| Formula | Symmetry | System | Theory | EA [eV] |
|---|---|---|---|---|
| BiAsSe3 | R3m | ultrathin sheet, 3L | vdW-DF-C09 | 5.03 |
| CsRbHOCl | Cm | (010) surface, 8.6 Å film | r2SCAN+D4 | 0.52 |